First-principles data

| Compound | Symmetry | Case | Theory | Result |
|---|---|---|---|---|
| AgNiS2 | P63/mmc | +1.5% biaxial strain in the (0001) plane | r2SCAN meta-GGA | lattice parameter along the a axis 3.410 angstrom; c-axis lattice parameter 14.19 angstrom; volumetric mass density 5.362 g cm⁻³; average nearest-neighbour interatomic distance 2.313 angstrom; smallest first-neighbour distance of silver 2.370 angstrom; longest Ag–neighbour distance in the first coordination sphere 2.370 angstrom |
| Pd5AuSb3 | No. 193 | under an applied pressure of 2.5 GPa | r2SCAN meta-GGA | lattice parameter along the a axis 8.004 angstrom; c-axis lattice parameter 5.694 angstrom; volumetric mass density 11.51 g cm⁻³; average nearest-neighbour interatomic distance 2.707 angstrom; mean bond length between the Sb site and its 9 nearest neighbours 2.836 angstrom |